Compound	System	Method	Remark	log₁₀ of the uptake selectivity ratio, TiN(100) over SiO2, at 150 °C
bare TiN(100) versus amorphous SiO2 with 4.1 OH per nm²	initial uptake of HfCl4 after the inhibitor pyridine (100 Pa; a full layer wherever it stays), precursor at 10 Pa	transition-state theory on rev-vdW-DF2//r²SCAN+rVV10 (no better than guessing on published processes)	this method missed its lab check on sticking probabilities; first steps on ideal surfaces, not a film's selectivity; one patch of a glass that a learned potential made; the slab has a lower form; this approach missed its lab check on selectivity; uptake on TiN(100) is rough	-23.5